First-principles data

We ran DFT-r2SCAN on HfRh4Ga3 in P4/mmm, #123 and found that its bulk modulus is 208 GPa.